Computed values

r2SCAN+rVV10 predicts that monoclinic TiTa2O7 [P21/c] has a calculated least direct gap of 3.27 eV.
hybrid DFT (HSE06) gives LiNbO3-type ZnSnO3 a calculated least direct gap of 3.20 eV, a calculated band gap with spin-orbit coupling of 3.19 eV, a density of 6.87 g/cm³ and an energy above competing phases of 42 meV/atom. As measured, it has a band gap of 3.4 eV.
hybrid DFT (HSE06) gives tetragonal Sr2HfGeO6 [I4122] a calculated least direct gap of 4.42 eV and a calculated band gap with spin-orbit coupling of 4.42 eV.
r2SCAN+U predicts that monoclinic Ni2HfO4 [P21/c] has a calculated least direct gap of 3.64 eV.
r2SCAN+rVV10 gives tetragonal Ir2SiO7 [I41/a] a calculated least direct gap of 0.11 eV.
r2SCAN+rVV10 gives Ca5GeP2 [C2/c] a calculated least direct gap of 0.32 eV.
hybrid DFT (HSE06) gives trigonal Cs3(CN)2Cl [P-3m1] a calculated least direct gap of 6.26 eV.
hybrid DFT (HSE06) gives MgAl2SbAsSe4 [P3m1] a calculated least direct gap of 0.89 eV.